First-principles data

When Bi3InTe6 (bismuth indium telluride) in R3m, #160 is calculated with r2SCAN+rVV10, the Wulff shape elongation is 1.

When ordered Rb0.5K0.5Ag in Cmcm, #63 is calculated with r2SCAN+rVV10, the Wulff shape elongation is 1.01, the Wulff shape flatness is 2.87, the area fraction of the dominant facet family in the Wulff shape is 54 %, the mean surface energy of the equilibrium morphology is 0.20 J m⁻², the 5 nm particle formation energy is 0.188 eV/atom and the equilibrium morphology sphericity is 0.77.

We ran r2SCAN meta-GGA on Sc8C3N in R-3m, #166 and found that its Wulff shape elongation is 1, its Wulff shape flatness is 1.177, its mean surface energy of the equilibrium morphology is 1.25 J m⁻² and its 5 nm particle formation energy is -0.609 eV/atom.

We ran r2SCAN+rVV10 on intermetallic LaGa2 in P6/mmm, #191 and found that its Wulff shape elongation is 1, its Wulff shape flatness is 1.07, its mean surface energy of the equilibrium morphology is 1.19 J m⁻², its 5 nm particle formation energy is -0.592 eV/atom and its equilibrium morphology sphericity is 0.91.

When Nd5Ir2O12 in C2/m is calculated with r2SCAN meta-GGA, the Wulff shape elongation is 1.13, the Wulff shape flatness is 1.23, the area fraction of the dominant facet family in the Wulff shape is 46 %, the mean surface energy of the equilibrium morphology is 1.12 J m⁻², the 5 nm particle formation energy is -2.621 eV/atom and the equilibrium morphology sphericity is 0.88.

We ran r2SCAN meta-GGA on Sc5Hf3N8 (scandium hafnium nitride) in R-3m, #166 and found that its Wulff shape elongation is 1, its Wulff shape flatness is 1, its area fraction of the dominant facet family in the Wulff shape is 100 %, its mean surface energy of the equilibrium morphology is 1.56 J m⁻², its 5 nm particle formation energy is -1.987 eV/atom and its equilibrium morphology sphericity is 0.81.

When telluropalladinite (Pd9Te4) is calculated with r2SCAN meta-GGA (remark: with most of the surface rearranged), the Wulff shape elongation is 1.02, the Wulff shape flatness is 1.09, the area fraction of the dominant facet family in the Wulff shape is 23 %, the mean surface energy of the equilibrium morphology is 0.765 J m⁻², the 5 nm particle formation energy is -0.206 eV/atom and the equilibrium morphology sphericity is 0.95.

We ran r2SCAN+rVV10 on intermetallic Ba2PtSn6 in P-3m1, #164 and found that its Wulff shape elongation is 1.44, its Wulff shape flatness is 1, its area fraction of the dominant facet family in the Wulff shape is 39 %, its mean surface energy of the equilibrium morphology is 0.60 J m⁻², its 5 nm particle formation energy is -0.481 eV/atom and its equilibrium morphology sphericity is 0.94.

We ran r2SCAN+rVV10 on intermetallic BaPtSn3 in I4mm, #107 and found that its Wulff shape elongation is 1.11, its Wulff shape flatness is 1, its area fraction of the dominant facet family in the Wulff shape is 40 %, its mean surface energy of the equilibrium morphology is 0.84 J m⁻², its 5 nm particle formation energy is -0.585 eV/atom and its equilibrium morphology sphericity is 0.95.

When AgIrF6 (silver iridium fluoride) in R-3, #148 is calculated with r2SCAN meta-GGA, the Wulff shape elongation is 1.18, the Wulff shape flatness is 1, the area fraction of the dominant facet family in the Wulff shape is 100 %, the mean surface energy of the equilibrium morphology is 0.13 J m⁻², the 5 nm particle formation energy is -1.589 eV/atom and the equilibrium morphology sphericity is 0.801.

When B19 WIr in Pmma, #51 is calculated with r2SCAN meta-GGA, the Wulff shape elongation is 1.03, the Wulff shape flatness is 1.06, the area fraction of the dominant facet family in the Wulff shape is 22 %, the mean surface energy of the equilibrium morphology is 3.06 J m⁻², the 5 nm particle formation energy is 0.061 eV/atom and the equilibrium morphology sphericity is 0.94.

We ran r2SCAN+rVV10 on Cd3BeS4 (cadmium beryllium sulfide) in I-42m, #121 and found that its Wulff shape elongation is 1, its Wulff shape flatness is 1.04, its area fraction of the dominant facet family in the Wulff shape is 69 %, its mean surface energy of the equilibrium morphology is 0.617 J m⁻², its 5 nm particle formation energy is -0.766 eV/atom and its equilibrium morphology sphericity is 0.90.

We ran r2SCAN meta-GGA on Ba2Ca2Cu3HgO8 in P4/mmm and found that its Wulff shape elongation is 1.02, its Wulff shape flatness is 1, its mean surface energy of the equilibrium morphology is 0.943 J m⁻², its 5 nm particle formation energy is -1.807 eV/atom and its equilibrium morphology sphericity is 0.96.

We ran r2SCAN+rVV10 on intermetallic La4ThBi5 in I4/m, #87 and found that its Wulff shape elongation is 1, its Wulff shape flatness is 1.01, its mean surface energy of the equilibrium morphology is 0.68 J m⁻², its 5 nm particle formation energy is -0.990 eV/atom and its equilibrium morphology sphericity is 0.81.

We ran r2SCAN+rVV10 on PbY2O2 in I4/mmm and found that its Wulff shape elongation is 1, its Wulff shape flatness is 1.05, its area fraction of the dominant facet family in the Wulff shape is 70 %, its mean surface energy of the equilibrium morphology is 0.985 J m⁻², its 5 nm particle formation energy is -2.671 eV/atom and its equilibrium morphology sphericity is 0.89.

When Ca3Co2O6 (calcium cobalt oxide) in R-3c, #167 is calculated with r2SCAN meta-GGA, the Wulff shape elongation is 1, the Wulff shape flatness is 1.082, the area fraction of the dominant facet family in the Wulff shape is 43 %, the mean surface energy of the equilibrium morphology is 1.22 J m⁻², the 5 nm particle formation energy is -2.264 eV/atom and the equilibrium morphology sphericity is 0.95.

When Zr2Nb2C3 (zirconium niobium carbide) in C2/m, #12 is calculated with r2SCAN meta-GGA, the Wulff shape elongation is 1.02, the Wulff shape flatness is 1.05, the area fraction of the dominant facet family in the Wulff shape is 58 %, the mean surface energy of the equilibrium morphology is 2.142 J m⁻², the 5 nm particle formation energy is -0.576 eV/atom and the equilibrium morphology sphericity is 0.85.

We ran r2SCAN meta-GGA on Ce3PuO8 (cerium plutonium oxide) in Cmmm, #65 and found that its Wulff shape elongation is 1, its Wulff shape flatness is 1.01, its area fraction of the dominant facet family in the Wulff shape is 51 %, its mean surface energy of the equilibrium morphology is 0.847 J m⁻², its 5 nm particle formation energy is -3.582 eV/atom and its equilibrium morphology sphericity is 0.85.

When Ca3YTe4 (calcium yttrium telluride) in Cmmm, #65 is calculated with r2SCAN+rVV10, the Wulff shape elongation is 1.04, the Wulff shape flatness is 1.01, the mean surface energy of the equilibrium morphology is 0.499 J m⁻², the 5 nm particle formation energy is -1.675 eV/atom and the equilibrium morphology sphericity is 0.81.

When Sr5Cu2O8 in I4/mmm is calculated with r2SCAN+U, the Wulff shape elongation is 1, the Wulff shape flatness is 1.28, the area fraction of the dominant facet family in the Wulff shape is 54 %, the mean surface energy of the equilibrium morphology is 0.98 J m⁻², the 5 nm particle formation energy is -2.188 eV/atom and the equilibrium morphology sphericity is 0.93.

We ran r2SCAN meta-GGA on Zr8N7 (zirconium nitride) in C2/m, #12 and found that its Wulff shape elongation is 1, its Wulff shape flatness is 1.01, its area fraction of the dominant facet family in the Wulff shape is 63 %, its mean surface energy of the equilibrium morphology is 1.648 J m⁻², its 5 nm particle formation energy is -1.643 eV/atom and its equilibrium morphology sphericity is 0.82.

We ran r2SCAN meta-GGA on intermetallic Ca3Ir in Pnma, #62 and found that its Wulff shape elongation is 1.28, its Wulff shape flatness is 1.11, its area fraction of the dominant facet family in the Wulff shape is 23 %, its mean surface energy of the equilibrium morphology is 0.67 J m⁻², its 5 nm particle formation energy is -0.175 eV/atom and its equilibrium morphology sphericity is 0.95.

We ran r2SCAN+rVV10 on Hf3Al2 in P42/mnm and found that its Wulff shape elongation is 1, its Wulff shape flatness is 1.019, its area fraction of the dominant facet family in the Wulff shape is 25 %, its mean surface energy of the equilibrium morphology is 2.20 J m⁻², its 5 nm particle formation energy is -0.049 eV/atom and its equilibrium morphology sphericity is 0.98.

We ran r2SCAN+rVV10 on Ce2BiTe (cerium bismuth telluride) in P4/mmm, #123 and found that its Wulff shape elongation is 1.11, its Wulff shape flatness is 1, its area fraction of the dominant facet family in the Wulff shape is 46 %, its mean surface energy of the equilibrium morphology is 0.841 J m⁻², its 5 nm particle formation energy is -1.201 eV/atom and its equilibrium morphology sphericity is 0.92.

When rutile GeO2 in P4_2/mnm, #136 is calculated with r2SCAN meta-GGA, the Wulff shape elongation is 1.6, the Wulff shape flatness is 1, the area fraction of the dominant facet family in the Wulff shape is 27 %, the mean surface energy of the equilibrium morphology is 1.40 J m⁻², the 5 nm particle formation energy is -1.713 eV/atom and the equilibrium morphology sphericity is 0.93.

We ran r2SCAN meta-GGA on Ti5In2C3 (titanium indium carbide) in R-3m, #166 and found that its Wulff shape elongation is 1, its Wulff shape flatness is 1.01, its area fraction of the dominant facet family in the Wulff shape is 38.4 %, its mean surface energy of the equilibrium morphology is 1.96 J m⁻², its 5 nm particle formation energy is -0.623 eV/atom and its equilibrium morphology sphericity is 0.91.

When intermetallic Ta6Nb5Rh in Immm, #71 is calculated with r2SCAN meta-GGA, the Wulff shape elongation is 1.01, the Wulff shape flatness is 1, the mean surface energy of the equilibrium morphology is 2.55 J m⁻², the 5 nm particle formation energy is 0.232 eV/atom and the equilibrium morphology sphericity is 0.95.

When TbAsTe in Pnma, #62 is calculated with r2SCAN meta-GGA, the Wulff shape elongation is 1.02, the Wulff shape flatness is 2.635, the area fraction of the dominant facet family in the Wulff shape is 55 %, the mean surface energy of the equilibrium morphology is 0.38 J m⁻², the 5 nm particle formation energy is -1.247 eV/atom and the equilibrium morphology sphericity is 0.74.

We ran r2SCAN+rVV10 on Y4Al2N in I4/mmm (remark: with most of the surface rearranged) and found that its Wulff shape elongation is 1, its Wulff shape flatness is 1.594, its area fraction of the dominant facet family in the Wulff shape is 37 %, its mean surface energy of the equilibrium morphology is 1.09 J m⁻², its 5 nm particle formation energy is -0.541 eV/atom and its equilibrium morphology sphericity is 0.91.

When intermetallic Li4CaMg8 in I4/mmm, #139 is calculated with r2SCAN+rVV10, the Wulff shape elongation is 1, the Wulff shape flatness is 1.05, the area fraction of the dominant facet family in the Wulff shape is 27 %, the mean surface energy of the equilibrium morphology is 0.762 J m⁻², the 5 nm particle formation energy is 0.091 eV/atom and the equilibrium morphology sphericity is 0.98.

When Sc2InS (scandium indium sulfide) in P6_3/mmc, #194 is calculated with r2SCAN+rVV10, the Wulff shape elongation is 1.45, the Wulff shape flatness is 1, the area fraction of the dominant facet family in the Wulff shape is 45 %, the mean surface energy of the equilibrium morphology is 1.233 J m⁻², the 5 nm particle formation energy is -1.144 eV/atom and the equilibrium morphology sphericity is 0.93.

We ran r2SCAN+rVV10 on TlNd4Te3 (thallium neodymium telluride) in I4/mmm, #139 and found that its Wulff shape elongation is 1.05, its Wulff shape flatness is 1, its mean surface energy of the equilibrium morphology is 0.69 J m⁻², its 5 nm particle formation energy is -1.258 eV/atom and its equilibrium morphology sphericity is 0.82.